First-principles data

We ran r2SCAN on monoclinic BiSn$_6$Ni (space group C2/m, no. 12) and found that its formation energy is 0.09 eV atom⁻¹.
When LaMg2CrN4 (space group Pmn21) is calculated with r2SCAN, the formation energy is -1.02 eV atom⁻¹.
When MgAgAs (space group F-43m) is calculated with r2SCAN, the formation energy is -0.39 eV atom⁻¹.
We ran r2SCAN on FeTeSe (space group Pmn21) and found that its formation energy is -0.16 eV atom⁻¹.
We ran r2SCAN on Mg3ScS4 (space group I4/mmm) and found that its formation energy is -1.70 eV atom⁻¹.
When monoclinic Tl$_5$CmS$_4$ (space group C2/m, no. 12) is calculated with r2SCAN+rVV10, the formation energy is -0.88 eV atom⁻¹.
We ran r2SCAN+rVV10 on Ba2Ge2Bi (space group P4/mbm) and found that its formation energy is -0.71 eV atom⁻¹.
When rhombohedral PdZn$_3$Rb$_2$F$_{12}$ (space group R$\bar{3}$m, no. 166) is calculated with r2SCAN, the formation energy is -2.42 eV atom⁻¹.
When tetragonal N$_2$H$_8$MnCl$_6$ (space group I4/m, no. 87) is calculated with r2SCAN+U+rVV10, the formation energy is -0.81 eV atom⁻¹.
We ran r2SCAN+rVV10 on monoclinic BaGeP (space group P2$_1$/m, no. 11) and found that its formation energy is -0.83 eV atom⁻¹.
When Mg4Ga (space group Imma) is calculated with r2SCAN, the formation energy is 0.01 eV atom⁻¹.
We ran r2SCAN on Ba2Pt4AgSb3 (space group P-4m2) and found that its formation energy is -0.81 eV atom⁻¹.
When hexagonal Ga$_3$Rh$_2$Hf$_3$ (space group P$\bar{6}$2m, no. 189) is calculated with r2SCAN, the formation energy is -0.71 eV atom⁻¹.
When tetragonal ErAsO$_4$ (space group I4$_1$/amd, no. 141) is calculated with r2SCAN, the formation energy is -2.65 eV atom⁻¹.
We ran r2SCAN+rVV10 on orthorhombic BiGaSr$_2$Sb (space group Pmmn, no. 59) and found that its formation energy is -0.85 eV atom⁻¹.
We ran r2SCAN on TiNbNi (space group Fmmm) and found that its formation energy is -0.24 eV atom⁻¹.